1. Sr₃Cu₄Ge₄ (Immm): r2SCAN+rVV10 net moment 0.0 μB/atom
2. Cu₂HgSnSe₃S (Cm): r2SCAN+rVV10 net moment 0.0 μB/atom
3. Cu2HgSiTe3S (Cm): DFT (r2SCAN) energy of formation -0.2 eV/atom
4. GaGeO₃ (P3̄1m), start: r²SCAN: G₀W₀@r2SCAN least direct gap by G0W0 from r2SCAN 4.79 eV, excess of the least direct gap over the band gap by G0W0 from r2SCAN 0.06 eV
5. Pb₄Sb₃ (R3̄m): r2SCAN+rVV10 energy of formation 0.0 eV/atom
6. Sb₅Se₅S₂ (P1): DFT (r2SCAN) net moment 0.0 μB/atom
7. CdAl4As4S (R3m): hybrid DFT (HSE06) complexity factor of the holes in HSE06 1.2, hole mass in HSE06, in the lightest direction 0.40 mₑ, hole mass in HSE06, in the heaviest direction 12.12 mₑ, least vertical distance from the holes' band to the next, near its edge, in HSE06 0.11 eV, assured complexity factor of the holes in HSE06 1.2, assured density-of-states mass of the holes in HSE06 0.68 mₑ
8. V2PtC (P63/mmc): DFT (r2SCAN) shear modulus 128 GPa, Young's modulus 330 GPa
9. PrZr₆Sb₇O₂₄ (P1): hybrid DFT (HSE06) (remark: or more, without spin-orbit coupling) electron mass in HSE06, in the heaviest direction 50 mₑ
10. ZrW2O8 (C2/c): DD-r2SCANH with spin-orbit coupling excess of the least direct gap over the band gap by DD-r2SCANH 0.02 eV
11. kesterite AZTS: hybrid DFT (HSE06) energy of formation -0.5 eV/atom
12. GaRhF₆ (R3̄), temperature: 300: Boltzmann equation in PET-MAD, on a structure that the potential relaxed and DFT didn't share of the lattice thermal conductivity that is tunnelling between modes at 300 K by the Boltzmann equation in a learned potential 2.00 %, share of the heat-carrying phonons' scattering that is by four-phonon collisions at 300 K by the Boltzmann equation in a learned potential 7.0 %, free path beyond which half of the heat is carried at 300 K by the Boltzmann equation in a learned potential 42.2 nm, lattice thermal conductivity along a at 300 K by the Boltzmann equation in a learned potential 14.45 W/(m K), lattice thermal conductivity along b at 300 K by the Boltzmann equation in a learned potential 14.45 W/(m K), lattice thermal conductivity along c at 300 K by the Boltzmann equation in a learned potential 20.21 W/(m K)
13. K₃As₂Te₄(021) (C2/c): DFT (r2SCAN) surface energy 0.2 J/m2
14. Gd2MoO6 (C2/c): DFT (r2SCAN) bulk modulus 119 GPa
15. SnSb4Se7 (P-3m1), (10-14) surface: r2SCAN+rVV10 surface energy 0.3 J/m2
16. CaLaAlO4 (I4mm): DFT (r2SCAN) energy of formation -3.5 eV/atom
17. MnNi₆As (Fm3̄m): DFT (r2SCAN) volume 11 Å³/atom
18. silicon dioxide (C2/m): hybrid DFT (HSE06) calculated band gap 7.3 eV; vs lab value: SiO2 (phase not stated): band gap = 8.8 eV
19. Cd15Be8AuO24 (P1): DFT (r2SCAN) energy of formation -1.7 eV/atom
20. Zr3GeN2 (P63/mmc): DFT (r2SCAN) density 7.14 g/cm³, energy above competing phases 102 meV/atom, cohesive energy 6.58 eV/atom, states at Fermi level 0.30 per eV per atom
21. Cs₂Sn₂O₃ (I2₁3): DFT (r2SCAN) bulk modulus 22 GPa
22. Cu8As (I4/mmm), (301) surface: RPBE adsorption energy of H by RPBE -0.16 eV, adsorption energy of O by RPBE 0.96 eV, adsorption energy of H less that of O by RPBE -1.12 eV
23. CuInSiS₄ (I4̄): r2SCANh net moment 0.0 μB/atom
24. VW(131) (Cmmm): DFT (r2SCAN) work function 4.1 eV
25. Mg3ZnSe4 (P-43m): NEVPT2 energy of Co²⁺'s ⁴T1(F) band 0.742 eV, energy of Co²⁺'s ⁴T1(P) band 2.30 eV
26. CdBe2S3 (Fdd2), gap: G0W0: G₀W₀@r2SCAN calculated least direct gap by G0W0, before the exciton 4.57 eV
27. In₂GaP₃ (I4̄m2): r2SCAN+rVV10 bulk modulus 76 GPa
28. PbAs2O6 (P-31m): r2SCAN+rVV10 density 6.64 g/cm³, energy above competing phases -75 meV/atom, cohesive energy 4.38 eV/atom; vs lab value: density = 6.42 g/cm³ (288 K, specific gravity 15/15 C, crystalline salt)
29. RuZn₄(121) (I4/m): DFT (r2SCAN) work function 4.7 eV
30. SrSiTeO6 (P312), element: O, face: (0 0 1): DFT (r2SCAN) energy of a vacancy of O in a face 1.77 eV
31. CrGa15Bi8P8 (C2): r2SCAN+rVV10 volume 25 Å³/atom
32. Hf₃Co₈Cu (R3m): DFT (r2SCAN) spin polarisation of the current, negative for the minority spin 55 %, lowest plasma frequency of any direction 2.82 eV, highest plasma frequency of any direction 2.82 eV, resistivity times mean free path 16.3 10⁻¹⁶ Ω m², resistivity times mean free path, along the best axis 16.3 10⁻¹⁶ Ω m², resistivity times mean free path, along the worst axis 16.4 10⁻¹⁶ Ω m²